Task: estimate the r2SCAN+D3(BJ) result for neutral V_{Sn} (site 1 of 2) in SSe₇Sn₂Ti₂ (space group P3m1, #156) (36-atom simulation cell).
Answer: mean outward shift of the defect site's first shell of neighbours -0.045 Å and largest shift of a host atom 0.191 Å

Task: estimate the mBEEF result for Cu₂Nb (space group P6/mmm, #191) (remark: doubtful: it includes the strain energy of another functional's geometry).
Answer: formation energy -0.03 eV per atom

Q: What does optB86b-vdW give for a thin (110)-oriented layer of Al₂Pd (t ≈ 15 Å, outermost Al atoms replaced with Cd)?
A: The work function is 4.37 eV.

Task: estimate the PBEsol+U result for GaInO₈V₂ (space group P2, #3) (remark: doubtful: it includes the strain energy of another functional's geometry).
Answer: energy of mixing from InVO4 and GaVO4 in the P2/c structure 15.38 meV/atom

Q: What does DFT-r2SCAN give for Cu_{Mg} in Mg₂PdZn₅ (space group I4/mmm, #139) (1 of 8 replaced) (remark: doubtful: the k-mesh, or the interpolation on it, may be too coarse)?
A: The substitution energy is 0.09 eV.

Q: What does HSE12 give for neutral Ni_{Pd} (next to 4 Au, 4 In and 3 Pd) in AuIn₂NiPd (space group P3m1, #156) (30-atom simulation cell)?
A: The density of states within about 0.4 eV of the Fermi level is 0.338 states/eV per atom.

Q: What does r2SCAN+rVV10 give for neutral V_{N} (site 1 of 3) in CaN₄Sr₂W (space group Pmn2₁, #31) (32-atom simulation cell) (remark: doubtful: the result may have an error that comes from the set-up or the analysis)?
A: The largest spin moment on one atom is 0.036 μB.

Q: What does OFR2 give for TiPt4Au4 (space group Cm) (remark: doubtful: it includes the strain energy of another functional's geometry)?
A: The formation energy is -0.30 eV per atom.